[MS1] TiGe, thin film exposing the (001) face, approx. thickness 9 Å, Zr instead of the outermost Ti: calculated band gap = 0.00 eV